Simulation summary

1. hexagonal aluminium nitride (AlN) [P6₃mc], Ca substituting for Al at a prismatic stacking fault (PSF) on (112̄0), with a shift of 1/2[1-101], charge -1: HSE06 on r2SCAN geometries (remark: not checked against measurements) segregation energy (on the site nearest the fault plane, negative if bound) -0.669 eV
2. monoclinic P21/c HfO₂ with 3.12% cation-site Sr doping and 1.56% of O sites vacant for charge compensation, clamped to the polar phase's (001) plane at +3% biaxial strain, in its own lowest orientation, one quasi-random Hf31SrO63 cell: r2SCAN+rVV10 (remark: not checked against measurements) mean static permittivity (at fixed strain) 17.9, static permittivity normal to the film (at fixed strain, with its long axis in the film's plane and its twofold axis in the film's plane) 19.5, mean optical permittivity 4.51, lowest principal static permittivity (at fixed strain) 15.3, middle principal static permittivity (at fixed strain) 18.7, highest principal static permittivity (at fixed strain) 19.6
3. gaseous SbHBr, name: bromohydridoantimony: ωB97M-V without VV10//ωB97X-D3(BJ) (remark: not checked against measurements) mean static electronic polarizability 9.82 Å³
4. otherwise H-covered Si0.5Ge0.5(001)-2×1, strained to the lattice of Si (−2.0%), reaction Si2H6(g) → SiH3* + SiH3* (dissociative adsorption) at the two atoms of one dimer (bare Si and bare Si), 2.36 nm² cell: ωB97M-V//r2SCAN+rVV10 (remark: not checked against measurements; one random arrangement of the alloy) adsorption energy before reaction (negative if bound) -0.57 eV, reaction energy (from the separated reactants to the product) -2.76 eV
5. amorphous SiO₂ with 4.1 OH per 100 Å² of surface, Si2Cl6 adsorbed on a full inhibitor layer of (dimethylamino)trimethylsilane (bound by SiMe3(NMe2) + H* → SiC3H9* + C2H7N; 2.8 per nm²), less one molecule per cell,, 1.45 nm² cell: r2SCAN+rVV10 (remark: one patch of a glass that a learned potential made; the slab has a lower form) shortest distance from the molecule's Cl to the surface's Si 3.66 Å, height of the precursor's Si above the undisturbed layer's top heavy atom 1.6 Å, net Bader charge of the adsorbed molecule 0.01 e
6. gas-phase dissociative electron attachment e⁻ + Ge(vinyl)2 → Ge(vinyl)⁻ + C2H3: PBE0-D3(BJ)//ωB97X-D3(BJ) (remark: not checked against measurements) thermochemical threshold energy at 0 K 2.02 eV
7. antipolar orthorhombic ZrO₂ (space group Pbca) in which germanium substitutes for 6.25% of the cations by filling consecutive cation layers one at a time (layers normal to b of the polar phase), stress-free, Zr30Ge2O64 cell: HSE06 on r2SCAN+rVV10 geometries (remark: not checked against measurements) calculated band gap (counting any defect levels) 5.24 eV
8. monoclinic hafnium zirconate (HfZrO₄) [Pc], Rh on the Hf site (Rh_Hf), polar orthorhombic phase, Hf and Zr in alternate (001) planes, charge -1, atom: O with 1 Rh at 1.99 Å and 2 Zr at 2.02 to 2.16 Å, 2.0 Å from the defect: r2SCAN ΔSCF (remark: such values missed their lab check) core-level O 1s binding-energy shift (relative to the same site in the perfect crystal) 0.09 eV, core-level O 1s binding-energy shift (relative to the mean over O's sites in the perfect crystal) -0.13 eV, initial-state part of the O 1s shift (relative to the same site in the perfect crystal) 0.39 eV, final-state (screening) part of the O 1s shift (relative to the same site in the perfect crystal) -0.30 eV
9. cyclo[CCCHCHCHCH] adsorbed on Rh(211): r2SCAN+rVV10//rev-vdW-DF2 (remark: the same calculation in rev-vdW-DF2 missed its lab check; the slab's lower magnetic state isn't used) formation energy (against CH4(g) and H2(g)) 5.95 eV
10. H-terminated Si(111) with one H per top-layer Si atom, etch step (*Si)SiF3 → *SiF + SiF2(g) (SiF2 leaving), 1.15 nm² cell: r2SCAN+rVV10 (remark: this method missed its lab check on desorption) reaction energy (to the separated products) 2.39 eV, desorption energy of the gaseous product 0.27 eV
11. amorphous InGaZnO4 of low density (5.24 g/cm³), Zn atom (bonded to 4 O at 1.94 to 2.03 Å), defect-free, quenched sample 2: r2SCAN with semicore states (remark: such values missed their lab check; a learned potential made the glass) quadrupole coupling C_Q of ⁶⁷Zn 39.1 MHz
12. Al/Al(110), single adatom: transition-state theory on r2SCAN+rVV10 (remark: this method missed its lab check on barriers; the prefactor is assumed, and may be tenfold off) rate per path of exchange with a surface atom (25 °C) 46 s⁻¹, rate per path of exchange with a surface atom (100 °C) 7500 s⁻¹, rate per path of exchange with a surface atom (250 °C) 2.5e+06 s⁻¹, rate per path of exchange with a surface atom (400 °C) 6.2e+07 s⁻¹
13. SiH2(NEt2)2 adsorbed on β-Si3N4(0001) with 6.0 OH and 6.0 NH per nm², coverage 0.67 per nm², intact: r2SCAN+rVV10 (remark: not checked against measurements; the surface is metastable, as it has a lower form) adsorption energy (negative if bound) -0.89 eV
14. loss of one H atom from adsorbed SiH₂CH₃ to the Ni/Si-terminated NiSi(111) surface, leaving SiHCH₃* and H*: harmonic transition-state theory on rev-vdW-DF2 (remark: this method missed its lab check on barriers) log10 of the forward rate constant in s⁻¹ (200 °C) 8.7, log10 of the forward rate constant in s⁻¹ (300 °C) 9.4, log10 of the forward rate constant in s⁻¹ (400 °C) 9.9, log10 of the backward rate constant in s⁻¹ (300 °C, per site at unit coverages) 5.8
15. gaseous LaCp2, name: bis(cyclopentadienyl)lanthanum: ωB97M-V//ωB97X-D3(BJ) change in the cation's energy on relaxing from the neutral's geometry -0.02 eV
16. bare W(100) slab, one impact of a neutral 25 eV He atom, incident along the normal, on a line that passes 1.65 Å from W at the top and 1.80 Å from W at the top, slab at 0 K, depths below the host's highest atom, negative above it: r2SCAN molecular dynamics (remark: one trajectory, not a mean) kinetic energy of the projectile (at 0.4 fs) 24.93 eV, kinetic energy of the projectile (at 2.3 fs) 24.74 eV, kinetic energy of the projectile (at 4.1 fs) 24.28 eV, kinetic energy of the projectile (at 6.1 fs) 23.24 eV, kinetic energy of the projectile (at 8 fs) 21.06 eV, kinetic energy of the projectile (at 10.1 fs) 17.27 eV